formula & space group & system & functional & remark & result \\
\hline
iridium (Ir) & Fm-3m, cubic & C_i-H_i defect pair, 108-site supercell, C–H distance 2.88 Å, 2 shared host neighbors, C coordinated by 6 Ir and H by 6 Ir & r2SCAN meta-GGA & not checked against measurements & E$_{bind}$ (> 0 attractive, < 0 repulsive) -0.025 eV \\
isolated Ag atom on suspended defect-free graphene, strained 6% biaxially in tension & - & - & rev-vdW-DF2 on r2SCAN+rVV10 geometries & the same calculation in r2SCAN+rVV10 missed its lab check & adsorption energy at the most stable site, relative to the isolated atom (positive = bound) 0.23 eV; energy at the penetration transition state, referenced to the free atom 8.20 eV \\
one chromium atom on a suspended hexagonal BN single layer with one boron monovacancy & - & - & rev-vdW-DF2 on r2SCAN+rVV10 geometries & the same calculation in r2SCAN+rVV10 missed its lab check & adsorption energy at the most stable site, relative to the isolated atom (positive = bound) 9.37 eV; energy at the penetration transition state, referenced to the free atom -7.94 eV; energy relative to an adatom on the pristine sheet at its deepest site -9.13 eV; saddle-point energy for permeation through the sheet, relative to an adatom on the pristine sheet -7.69 eV \\
one Ru atom on free-standing monolayer 1H-MoSe2 with one Mo vacancy & - & - & RPBE on r2SCAN+rVV10 geometries & the same calculation in r2SCAN+rVV10 missed its lab check & adsorption energy at the most stable site, relative to the isolated atom (positive = bound) 9.48 eV; energy relative to an adatom on the pristine sheet at its deepest site -7.58 eV \\